Simulation summary

Calculations on Nb₂Ba₂Se₂OF₂ (I4/mmm) with HSE06 yield a K0 of 82 GPa.